Task: estimate the PBEsol on HSE06 geometries result for Cr(Ga) in GaP (charge -2, spin 5/2, about Td symmetry, nucleus: Cr with 4 P at 2.40 Å, part of the defect and with the most spin) (remark: not checked against measurements).
Answer: ⁵³Cr quadrupole coupling constant 0.00 MHz